| crystal | system | method | remark | lower bound on log10 of the ratio of uptake rates, Cu(111) to SiO2, at 150 °C | lower bound on log10 of the ratio of uptake rates, Cu(111) to SiO2, at 250 °C | lower bound on log10 of the ratio of uptake rates, Cu(111) to SiO2, at 350 °C | orders of magnitude by which uptake on Cu(111) is faster than on SiO2 at 150 °C, upper limit | orders of magnitude by which uptake on Cu(111) is faster than on SiO2 at 250 °C, upper limit | orders of magnitude by which uptake on Cu(111) is faster than on SiO2 at 350 °C, upper limit |
|---|---|---|---|---|---|---|---|---|---|
| bare Cu(111) versus amorphous SiO2 with 4.1 OH per nm² | initial uptake of dicarbonyl(cyclopentadienyl)cobalt with no inhibitor, precursor at 10 Pa | transition-state theory on rev-vdW-DF2//r2SCAN+rVV10 (no better than guessing on published processes) | this method missed its lab check on sticking probabilities; first steps on ideal surfaces, not a film's selectivity; one patch of a glass that a learned potential made; the limits are for a further step that takes 1 s or no time; the slab has a lower form; this approach missed its lab check on selectivity; uptake on Cu(111) may be too high; uptake on SiO2 may be too low | 13.2 | 8.3 | 7.0 | 18.4 | 15.7 | 13.5 |